monoclinic Mg2BN2Br [C2/c] (T = 300 K) was studied in r2SCAN meta-GGA, where its median free path (heat carriers) equals 8.4 nm, its median speed (heat carriers) equals 2.7 km/s and its median lifetime (heat carriers) equals 4.4 ps. Within r2SCAN meta-GGA, CuAl2-type Ta2Ni [I4/mcm] (at 300 K) is found to have a median free path (heat carriers) of 53 nm, a median speed (heat carriers) of 2.3 km/s and a median lifetime (heat carriers) of 26 ps. Within r2SCAN+U+rVV10, NiO2 [P63mc] (at 300 K) is found to have a median free path (heat carriers) of 220 nm, a median speed (heat carriers) of 5.2 km/s and a median lifetime (heat carriers) of 26 ps. Within r2SCAN meta-GGA, TaON [C2/m] (at 300 K) is found to have a median free path (heat carriers) of 45 nm, a median speed (heat carriers) of 2.8 km/s and a median lifetime (heat carriers) of 13 ps.